Computed values

## Y4AgGa (P4/mmm)
PBEsol results
electrical resistivity at 300 K: 136.8 μΩ·cm

## Cd2Zn2Se3Te (C2)
MACE-MPA-0 (machine-learned potential) results
V/N: 28.2 Å³ per atom

## ordered Mg0.25Hg0.75S (P-4m2)
r²SCAN results
V/N: 25.1 Å³ per atom

## CaGaSi (Pmmm), on the lattice of SrGaSi
HSE12+SOC results
calculated energy band gap: 0.00 eV
measured: unstrained CaGaSi (phase not stated): band gap 0 eV (a metal, no gap)